wurtzite GaN [P63mc], interstitial Rh, charge +2, spin 1/2, about Cs symmetry, nucleus: Ga with 4 N at 1.82 to 2.11 Å and 1 Rh at 2.30 Å, 2.3 Å from the atom with the most spin, mean of 2 alike / HSE06 (remark: the isotropic part lacks core polarization) / principal ⁶⁹Ga hyperfine value (smallest in size): -39.1 MHz / principal ⁶⁹Ga hyperfine value (middle in size): -45.3 MHz / principal ⁶⁹Ga hyperfine value (largest in size): -48.8 MHz
monoclinic gallium oxide, (Zn_Ga–Zr_Ga) defect complex, charge +1, spin 1/2, on the Ga site with 4 O at a mean 1.84 Å and the Ga site with 6 O at a mean 2.00 Å, about C1 symmetry, nucleus: Ga with 4 O at 1.83 to 1.87 Å, 3.19 Å from the atom with the most spin / HSE06 (remark: the isotropic part lacks core polarization) / principal ⁶⁹Ga hyperfine value (smallest in size): -28.0 MHz / principal ⁶⁹Ga hyperfine value (middle in size): -29.6 MHz / principal ⁶⁹Ga hyperfine value (largest in size): -30.1 MHz